| formula | symmetry | method | remark | electron effective mass [m_e] |
|---|---|---|---|---|
| Ba4TeSeH4 | Cmmm, No. 65 | DFT (PBEsol) | - | 0.44 |
| Na2CdSnBr6 | R3, No. 146 | DFT (PBEsol) | - | 0.65 |
| magnesium hexafluoroantimonate (MgSb2F12) | P-1, No. 2 | HSE06+D3(BJ) | - | 0.77 |
| AgAuS | P21/m, No. 11 | MN15-L | - | 0.11 |
| CsLiH2 | R3m | hybrid DFT (HSE06) | - | 0.60 |
| CaMgCd2O4 | Cmmm, No. 65 | DFT (LDA) | - | 0.19 |
| Li2PtO3 | C2/m | DFT (r2SCAN) | - | 1.27 |
| Li2BaSiO4 | I-42m | DFT (r2SCAN) | - | 0.51 |
| CuNCO | Cmcm, No. 63 | rev-vdW-DF2 | - | 0.60 |
| Bi4P2Se3S | Cm | DFT (r2SCAN) | - | 0.22 |
| Cs4BeP2 | R-3m | r2SCAN+D3(BJ)-ATM | - | 0.39 |
| KNaZnS2 | C2/c, No. 15 | optPBE-vdW | - | 0.28 |
| ordered Rb0.5K0.5NaSe0.25S0.75 | I4mm, No. 107 | DFT (r2SCAN) | - | 0.30 |
| MnPSe | Pmn21, No. 31 | DFT (LDA) | doubtful: the gap is so narrow that the bands may be inverted | 0.65 |
| BaMgTe2 | R3m, No. 160 | DFT (LDA) | doubtful | 0.69 |
| LuTiSbO6 | P312, No. 149 | DFT (LDA) | - | 0.81 |
| PbZnSSe | P3m1 | optB86b-vdW | - | 0.19 |
| PbMg4TeS2Se2 | Cm, No. 8 | SOGGA | - | 0.42 |
| Na2YScSeS3 | Pm, No. 6 | hybrid DFT (HSE06) | - | 0.60 |
| YTaN2O | Ima2, No. 46 | DFT (r2SCAN) | - | 0.52 |
| BaAg2GeSSe3 | P1, No. 1 | DFT (r2SCAN) | doubtful | 0.45 |
| AuGeTaO5 | C2/c, No. 15 | v2-sregTM | - | 0.56 |
| PdHgF6 | R-3, No. 148 | r2SCAN+rVV10 | - | 3.03 |
| ordered In0.2Ga0.8As | Imm2, No. 44 | HLE16 | - | 0.03 |